Calculated properties

1. hexagonal lanthana (P3̄m1), cobalt on the lanthanum site (Co_{La}), μ_tot(q = +1) = 5 μB, μ_tot(q = 0) = 4 μB: HSE06 (remark: the host also self-traps holes; such barriers missed their lab check, and real ones can be far lower) height of the crossing point above the initial-state minimum in the configuration coordinate diagram, hole capture at q = 0 0.00 eV, Marcus activation energy for hole capture by the defect in charge state 0 0.00 eV
2. bixbyite indium(III) oxide, vacancy–molybdenum complex (V_{In}–Mo_{In}), on In bonded to 6 O at 2.18 Å on average and In bonded to 6 O at 2.19 Å on average, magnetization 1 μB per cell at charge +1 and 0 μB per cell at charge 0: r²SCAN (remark: one charge is never the lowest (negative U); such barriers missed their lab check, and real ones can be far lower) ΔEb for electron capture, q = +1 (classical, from potential energy curves along the configuration coordinate) 0.04 eV, Marcus electron-capture barrier, q = +1 0.14 eV
3. zincblende silicon carbide, copper on the silicon site (Cu_{Si}), μ_tot(q = +1) = 2 μB, μ_tot(q = 0) = 3 μB: r²SCAN (remark: the spin is unsure; such barriers missed their lab check, and real ones can be far lower) height of the crossing point above the initial-state minimum in the configuration coordinate diagram, hole capture at q = 0 0.01 eV, Marcus activation energy for hole capture by the defect in charge state 0 0.01 eV
4. wurtzite ZnO (P63mc), N on O's site next to interstitial H, net spin 1 μB at charge +3 and 0 μB at charge +2: r²SCAN (remark: one charge is never the lowest (negative U); the pair isn't bound at some charges; one charge would lose its carrier to a band; from an extrapolated curve; such barriers missed their lab check, and real ones can be far lower) ΔEb for electron capture, q = +3 (classical, from potential energy curves along the configuration coordinate) 0.11 eV, Marcus electron-capture barrier, q = +3 0.19 eV, Marcus activation energy for hole capture by the defect in charge state +2 0.55 eV
5. corundum (aluminum oxide), platinum at an interstitial site (Ptᵢ), spin magnetic moments of 0 and 1 μB in charge states 0 and -1, respectively, metastable in charge state 0: HISS (remark: one charge is never the lowest (negative U); one vibration describes it poorly; from an extrapolated curve; such barriers missed their lab check, and real ones can be far lower) ΔEb for electron capture, q = 0 (classical, from potential energy curves along the configuration coordinate) 0.05 eV, Marcus electron-capture barrier, q = 0 0.00 eV
6. m-hafnia, lithium–titanium complex (Liᵢ–Ti_{Hf}), μ_tot(q = +1) = 0 μB, μ_tot(q = 0) = 1 μB: r²SCAN (remark: the host also self-traps holes; such barriers missed their lab check, and real ones can be far lower) height of the crossing point above the initial-state minimum in the configuration coordinate diagram, hole capture at q = 0 1.38 eV, Marcus activation energy for hole capture by the defect in charge state 0 1.13 eV
7. CuAu-I ordered InGaAs₂, antimony on the gallium site (Sb_{Ga}), μ_tot(q = +2) = 0 μB, μ_tot(q = +1) = 1 μB: HSE06 (remark: such barriers missed their lab check, and real ones can be far lower) ΔEb for electron capture, q = +2 (classical, from potential energy curves along the configuration coordinate) 0.01 eV, Marcus electron-capture barrier, q = +2 0.01 eV, height of the crossing point above the initial-state minimum in the configuration coordinate diagram, hole capture at q = +1 0.14 eV, Marcus activation energy for hole capture by the defect in charge state +1 0.16 eV
8. w-aluminum nitride, molybdenum on the aluminum site (Mo_{Al}), μ_tot(q = -1) = 4 μB, μ_tot(q = -2) = 5 μB: HISS (remark: such barriers missed their lab check, and real ones can be far lower) ΔEb for electron capture, q = -1 (classical, from potential energy curves along the configuration coordinate) 0.00 eV, Marcus electron-capture barrier, q = -1 0.00 eV
9. diamond cubic silicon, fluorine–platinum complex (Fᵢ–Pt_{Si}), spin magnetic moments of 0 and 1 μB in charge states +1 and 0, respectively, metastable in charge state 0: DD-r2SCAN (remark: it has rearranged away from the named sites; from an extrapolated curve; such barriers missed their lab check, and real ones can be far lower) ΔEb for electron capture, q = +1 (classical, from potential energy curves along the configuration coordinate) 0.24 eV, height of the crossing point above the initial-state minimum in the configuration coordinate diagram, hole capture at q = 0 1.55 eV
10. beta-gallium(III) oxide, hydrogen–titanium complex (Hᵢ–Ti_{Ga}), Ga site in a shell of 6 O, mean radius 2.00 Å, charge states +2 and +1 with net moments of 0 μB and 1 μB respectively, the +1 state being metastable: HSE06 (remark: the pair isn't bound at some charges; the host also self-traps holes; such barriers missed their lab check, and real ones can be far lower) height of the crossing point above the initial-state minimum in the configuration coordinate diagram, hole capture at q = +1 1.19 eV, Marcus activation energy for hole capture by the defect in charge state +1 1.04 eV
11. wurtzite gallium nitride (P6₃mc), scandium–phosphorus complex (Sc_{Ga}–P_{N}), μ_tot(q = +1) = 1 μB, μ_tot(q = 0) = 0 μB: r²SCAN (remark: the pair isn't bound at some charges; one charge would lose its carrier to a band; from an extrapolated curve; such barriers missed their lab check, and real ones can be far lower) ΔEb for electron capture, q = +1 (classical, from potential energy curves along the configuration coordinate) 2.27 eV, Marcus activation energy for hole capture by the defect in charge state 0 0.08 eV
12. zinc-blende GaAs (F-43m), N on As's site next to a vacancy of As, net spin 0 μB at charge +3 and 1 μB at charge +2: r²SCAN (remark: one charge is never the lowest (negative U); one charge would lose its carrier to a band; such barriers missed their lab check, and real ones can be far lower) height of the crossing point above the initial-state minimum in the configuration coordinate diagram, hole capture at q = +2 0.10 eV, Marcus activation energy for hole capture by the defect in charge state +2 0.10 eV
13. ZrSiO4 (I41/amd), N on O's site, net spin 1 μB at charge 0 and 0 μB at charge -1: r²SCAN (remark: such barriers missed their lab check, and real ones can be far lower) ΔEb for electron capture, q = 0 (classical, from potential energy curves along the configuration coordinate) 1.39 eV, Marcus electron-capture barrier, q = 0 1.28 eV, Marcus activation energy for hole capture by the defect in charge state -1 0.07 eV
14. antiferrodistortive STO, aluminum on the titanium site (Al_{Ti}), μ_tot(q = 0) = 1 μB, μ_tot(q = -1) = 0 μB: HISS (remark: one charge is never the lowest (negative U); depends on the cell's size; may include a distortion of the host itself; such barriers missed their lab check, and real ones can be far lower) ΔEb for electron capture, q = 0 (classical, from potential energy curves along the configuration coordinate) 0.81 eV
15. anatase titanium dioxide, nickel on the titanium site (Ni_{Ti}), μ_tot(q = 0) = 0 μB, μ_tot(q = -1) = 1 μB: DD-r2SCAN (remark: the same atoms are lower as another defect; from an extrapolated curve; such barriers missed their lab check, and real ones can be far lower) ΔEb for electron capture, q = 0 (classical, from potential energy curves along the configuration coordinate) 0.77 eV
16. InGaZnO4 (P2/m), Mg on Zn's site next to a vacancy of Zn, with its cations ordered, net spin 1 μB at charge -1 and 0 μB at charge -2: HSE06 (remark: one charge is never the lowest (negative U); the carrier changes its orbital on the way; such barriers missed their lab check, and real ones can be far lower) ΔEb for electron capture, q = -1 (classical, from potential energy curves along the configuration coordinate) 0.04 eV, Marcus electron-capture barrier, q = -1 0.13 eV, Marcus activation energy for hole capture by the defect in charge state -2 0.00 eV
17. α-quartz SiO2 (P3221), C on O's site next to interstitial K, net spin 2 μB at charge +1 and 1 μB at charge 0, in a metastable form at charge +1: DD-r2SCAN (remark: one vibration describes it poorly; the carrier changes its orbital on the way; from an extrapolated curve; such barriers missed their lab check, and real ones can be far lower) height of the crossing point above the initial-state minimum in the configuration coordinate diagram, hole capture at q = 0 0.72 eV
18. beta-Si3N4 (P63/m), Mg on Si's site next to interstitial H, net spin 1 μB at charge 0 and 0 μB at charge -1, in a metastable form at charge -1: r²SCAN (remark: from an extrapolated curve; such barriers missed their lab check, and real ones can be far lower) height of the crossing point above the initial-state minimum in the configuration coordinate diagram, hole capture at q = -1 0.01 eV, Marcus activation energy for hole capture by the defect in charge state -1 0.02 eV
19. zincblende SiGe (F4̄3m), oxygen–hydrogen complex (Oᵢ–Hᵢ), ordered-alloy cell, spin magnetization 0 μB with defect charge +1 and 1 μB with defect charge 0, defect charge 0 taken in a metastable atomic arrangement: r²SCAN (remark: one charge is never the lowest (negative U); one charge would lose its carrier to a band; depends on the cell's size; such barriers missed their lab check, and real ones can be far lower) ΔEb for electron capture, q = +1 (classical, from potential energy curves along the configuration coordinate) 0.01 eV, Marcus electron-capture barrier, q = +1 0.01 eV
20. sinoite (disilicon dinitride oxide), vanadium on the silicon site, μ_tot(q = -1) = 2 μB, μ_tot(q = -2) = 3 μB: DD-r2SCAN (remark: such barriers missed their lab check, and real ones can be far lower) ΔEb for electron capture, q = -1 (classical, from potential energy curves along the configuration coordinate) 0.00 eV, Marcus electron-capture barrier, q = -1 0.00 eV
21. m-zirconium dioxide, nitrogen on the oxygen site (N_{O}), 3-fold Zr-coordinated O site, mean distance 2.09 Å, total magnetic moment 0 μB for q = +5 and 1 μB for q = +4: HISS (remark: it has rearranged away from the named sites; an unsure charge correction; the host also self-traps holes; such barriers missed their lab check, and real ones can be far lower) height of the crossing point above the initial-state minimum in the configuration coordinate diagram, hole capture at q = +4 0.02 eV, Marcus activation energy for hole capture by the defect in charge state +4 0.02 eV
22. zincblende zinc sulphide (F4̄3m), germanium on the zinc site (Ge_{Zn}), μ_tot(q = +1) = 1 μB, μ_tot(q = 0) = 0 μB: HISS (remark: from an extrapolated curve; such barriers missed their lab check, and real ones can be far lower) ΔEb for electron capture, q = +1 (classical, from potential energy curves along the configuration coordinate) 0.48 eV
23. MgO (magnesium oxide) (Fm3̄m), platinum on the magnesium site (Pt_{Mg}), μ_tot(q = +1) = 1 μB, μ_tot(q = 0) = 2 μB: r²SCAN (remark: the carrier changes its orbital on the way; such barriers missed their lab check, and real ones can be far lower) ΔEb for electron capture, q = +1 (classical, from potential energy curves along the configuration coordinate) 0.32 eV, Marcus electron-capture barrier, q = +1 0.39 eV, Marcus activation energy for hole capture by the defect in charge state 0 0.16 eV